Calculated properties

r2SCAN meta-GGA run on Cu diffusion along the Σ7 (0001) twist grain boundary in hcp Ru (remark: this method missed its lab check) finished: segregation energy relative to the most stable site in bulk Ru (negative = favourable) = -0.58 eV